DFT results

DFT (r2SCAN) predicts that BaMg₂Zn₃ (space group Cmcm) has a density of states at the Fermi level of 0.50 per eV per atom.